Compound, Space group, System, Functional, Remark, Result
wurtzite AlN, P63mc, "Hf on Al's site next to interstitial H, charge 0", r2SCAN, -, Bader atomic charge at a single N site (distance to defect centre: 3.4 Å) -2.39 e; Bader atomic charge at a single Al site (distance to defect centre: 3.5 Å) 2.40 e; mean Bader charge on 2 N atoms at 4.1 Å from the defect centre -2.39 e; Bader atomic charge at a single Al site (distance to defect centre: 4.5 Å) 2.40 e; Bader atomic charge at a single Al site (distance to defect centre: 4.7 Å) 2.40 e; Bader atomic charge at a single Al site (distance to defect centre: 5.3 Å) 2.40 e
bare (1̄11) surface of monoclinic HfO₂, -, "N atom (in C4H10N; bonded to 2 C, and to Hf of the surface) of the adsorbed product of the step SiH2(NEt2)2 → SiH2(NEt2)* + NEt2*, coverage = 0.76/nm2", r2SCAN on r2SCAN+rVV10 geometries, the product may have lower forms, "ground-state QTAIM charge of N -1.29 e; final-state Bader charge of N, including the core-hole charge -1.19 e; change in adsorbate Bader electron population from the ground state to the core-hole state (overestimates electron transfer) 0.30"
"GaN(10-10), with one OH on each top Ga and one H on each top N", -, "N atom (in C8H25HfN4; bonded to H, 2 C and Hf) of reacted Hf(NMe2)4 (split into C6H18HfN3 (on O) and C2H7N (with H from the slab, with no bond to the surface)), coverage 1.01 per nm²", r2SCAN on r2SCAN+rVV10 geometries, other products may be lower, "ground-state QTAIM charge of N -1.18 e; final-state Bader charge of N, including the core-hole charge -1.18 e; change in adsorbate Bader electron population from the ground state to the core-hole state (overestimates electron transfer) 0.09"
clean amorphous InGaZnO₄, -, "N atom (in C4H12HfN2; bonded to 2 C and Hf) of the adsorbed product of the step Hf(NMe2)3* → Hf(NMe2)2* + NMe2* (earlier: Hf(NMe2)4 dissociates at its bond to NMe2), coverage = 0.86/nm2", r2SCAN on r2SCAN+rVV10 geometries, "one small patch, and a learned potential made the glass; the product may have lower forms", "ground-state QTAIM charge of N -1.31 e; final-state Bader charge of N, including the core-hole charge -1.20 e; change in adsorbate Bader electron population from the ground state to the core-hole state (overestimates electron transfer) 0.26"
β-Si₃N₄ (101̄0) surface without adsorbates, -, "surface N atom (bonded to 4 Si; 1.9 Å below the adsorbate-free surface's top heavy atom) beside intact adsorbed BCl3, coverage = 0.76/nm2", r2SCAN on r2SCAN+rVV10 geometries, "at best metastable, as a reacted form is lower; a bond of the surface opens", "ground-state QTAIM charge of N -2.30 e; final-state Bader charge of N, including the core-hole charge -1.75 e"